ordered K2AuI0.5Br0.5 [P2/m] by r2SCAN+rVV10 -> E_f -0.98 eV/atom
ordered RbTe0.5Se0.5 [Pnma] by r2SCAN+rVV10 -> E_f -1.08 eV/atom
Sc4Y2Te9 [P-3c1] by r2SCAN+rVV10 -> E_f -1.47 eV/atom
CdThP2O8 [P-1] by r2SCAN -> E_f -2.79 eV/atom
Al2Se2S [Imm2] by r2SCAN+rVV10 -> E_f -1.06 eV/atom
BaFeAtO6 [P312] by r2SCAN+U -> E_f -1.41 eV/atom
UZnBa2Se5 [Cmc2_1] by r2SCAN+rVV10 -> E_f -1.80 eV/atom
TiIn3Cl6 [P2_1/c] by r2SCAN+U+rVV10 -> E_f -1.33 eV/atom
Ni6MnW [P4/mmm] by r2SCAN -> E_f -0.11 eV/atom
Li2MgGeCl6 [R3] by r2SCAN -> E_f -1.70 eV/atom
Pt3Ni4Co2 [C2/m] by r2SCAN -> E_f -0.11 eV/atom
ErSm2CeN4 [P2/m] by r2SCAN -> E_f -1.81 eV/atom
YNa3F8 [Immm] by r2SCAN -> E_f -2.92 eV/atom
Am6CdSi2S14 [P3] by r2SCAN -> E_f -1.57 eV/atom
InNa3K2Cl6 [C2/m] by r2SCAN+rVV10 -> E_f -1.97 eV/atom
Pd6Ce6P17 [I-43m] by r2SCAN -> E_f -0.99 eV/atom
Ir4Sr2Ge3Sb [P-4m2] by r2SCAN -> E_f -0.62 eV/atom
FeMn2Cr [Fm-3m] by r2SCAN -> E_f 0.05 eV/atom
Ni10YSr [Pmmm] by r2SCAN -> E_f -0.14 eV/atom
InSnVBr6 [P312] by r2SCAN+U+rVV10 -> E_f -0.87 eV/atom
Cd3BaBr8 [R-3m] by r2SCAN+rVV10 -> E_f -1.34 eV/atom
HgPb3Cs2Br8 [R3m] by r2SCAN+rVV10 -> E_f -1.17 eV/atom
BiIrLa3O [P2_1/m] by r2SCAN+rVV10 -> E_f -1.69 eV/atom
Cr2EuNaO8 [I-4m2] by r2SCAN -> E_f -2.25 eV/atom
GaZnScGe [Pmmm] by r2SCAN -> E_f -0.44 eV/atom
Rb4BaU3O12 [Im-3m] by r2SCAN -> E_f -3.00 eV/atom
Ru-1212 (RuCu2EuSr2O8) [P4/mmm] by r2SCAN+U -> E_f -2.09 eV/atom
C10H12Cl2CuO6 [C2/c] by r2SCAN+rVV10 -> E_f -0.44 eV/atom
Zr3Mg5 [Cmmm] by r2SCAN -> E_f 0.06 eV/atom
VMg3N3 [Cmcm] by r2SCAN -> E_f -1.00 eV/atom
Hf3Sc4O12 [P1] by r2SCAN -> E_f -3.82 eV/atom
Cd11Eu [I4_1/amd] by r2SCAN -> E_f -0.16 eV/atom